Simulation summary

With r²SCAN, we obtain for PbBi2Ta2O9 [Cmcm] a distance to the next valence band of 0.00 eV.